Simulation summary

At the r²SCAN+rVV10 level, an O atom (in C2H7O2Si; bonded to H and O; accepting an H bond from O, donating an H bond to O) of the adsorbed product of the step O-SiMe2(NMe2)* + H2O2 → O-SiMe2(OOH)* + HNMe2 (earlier: SiMe2(NMe2)2 binds at O-H and loses NMe2 as HNMe2) on (101) surface of α-cristobalite SiO2 with a single-silanol density of 4.9 nm⁻² (surface coverage 0.61 nm⁻²) (remark: the product may have lower forms) shows a d(O–H) of 0.98 angstrom, a bond distance R(O–O) of 1.46 angstrom, a H···A distance as acceptor A in O–H···A of 1.82 angstrom, a H-to-acceptor separation in the H bond donated to oxygen of 1.85 angstrom and a height above the topmost non-hydrogen atom of the adsorbate-free surface of 1.2 angstrom.